First-principles data

compound  symmetry  functional  remark  result
AlN(10-10) with a Ta$_{2}$C(10-10) overlayer  -  r²SCAN+rVV10  -  shortest distance across 2.00 Å; interface dipole 0.544 eV
B$_{3}$CaLuN$_{6}$Th  P-1  r2SCAN  -  formation energy -1.56 eV per atom
Ti impurity in Cu at T = 650 K  -  r2SCAN  -  free energy of segregation to grain boundaries -0.418 eV; segregation energy at the deepest site -0.527 eV; volume added per dissolved atom 5.16 Å³
B2 NiAl  Pm-3m  r²SCAN+rVV10  -  work of adhesion to sapphire(0001) by r2SCAN+rVV10 2.06 J/m²; energy of the interface with sapphire(0001) by r2SCAN+rVV10 2.48 J/m²; wetting ratio with sapphire(0001) by r2SCAN+rVV10 0.43
Pm-3m ScF3(110) on P63/mmc MoSe2(0001)  -  r²SCAN+rVV10 with HSE06 band edges  -  valence offset (film less substrate) -7.63 eV; conduction offset (film less substrate) -0.236 eV
ZnSe(111)B with a Li$_{2}$Te(111) overlayer, coincidence cell 3  -  r²SCAN+rVV10  -  work of separation 0.741 J/m²; shortest distance across 2.45 Å; interface dipole -2.25 eV
CdHgS$_{2}$  I-42d  an optimally tuned hybrid (PBE-based)  -  tuned share of exact exchange at short range 26.8 %; spread of the Wannier function that it's tuned on 3.30 Å²
film of CaWO$_{4}$(001) on SrMoO$_{4}$(001)  -  r²SCAN+rVV10 with HSE06 band edges  -  valence offset (film less substrate) 0.0114 eV; conduction offset (film less substrate) 0.410 eV
SrHg(110)/AlGaN$_{2}$(100) [wurtzite (11-20)] contact  -  r²SCAN+rVV10 with HSE06 band edges  this method failed a lab check: a barrier's change between two metals on one substrate  electron barrier 1.66 eV; hole barrier 2.72 eV
Pca21 ZrO2(100) on P212121 GeF2(100)  -  r²SCAN+rVV10 with HSE06 band edges  -  valence offset (film less substrate) -1.69 eV; conduction offset (film less substrate) -1.33 eV
WTe$_{2}$(001) with a Ti(10-10) overlayer  -  r²SCAN+rVV10  -  work of separation 1.80 J/m²; shortest distance across 2.67 Å; contact potential -0.748 eV
Ir(111) on MgWO4(010) (wolframite structure)  -  r²SCAN+rVV10  -  spacing 2.23 Å